First-principles data

| compound | system | functional | remark | result |
|---|---|---|---|---|
| bare NiAl(110) | surface Ni atom (bonded to 6 Al and 4 Ni, and to Si of the adsorbate; 0.1 Å below the adsorbate-free surface's top heavy atom) beside reacted SiBr4 (split into Br3Si (on Al and Ni) and Br (on Al and Ni)), coverage 1.08 per nm² | r2SCAN ΔSCF on r2SCAN+rVV10 geometries | its lab check passed, but had no case like this; other products may be lower | EB(Ni 2p3/2) (EF = 0, calibrated to one experimental line) 853.52 eV; Ni 2p3/2 chemical shift referenced to the substrate's own Ni 2p3/2 line 0.65 eV; Ni 2p3/2 core-level shift excluding final-state screening, relative to the same line of the substrate 0.63 eV; final-state component of the Ni 2p3/2 CLS (referenced to the substrate line) 0.02 eV |
| bare NiSi(010), in the setting Pnma, whose b is the shortest axis | surface Ni atom (bonded to 4 Si, and to Si of the adsorbate; level with the adsorbate-free surface's top heavy atom) beside reacted SiF2 (split into FSi (on Ni and Si) and F (on Si)), coverage 0.89 per nm² | PBEsol ΔSCF on r2SCAN+rVV10 geometries | its lab check passed, but had no case like this; the thin slab distorts; the surface is metastable, as it has a lower form; its calibration, in a metal, may not carry over; other products may be lower | EB(Ni 2p3/2) (EF = 0, calibrated to one experimental line) 853.28 eV |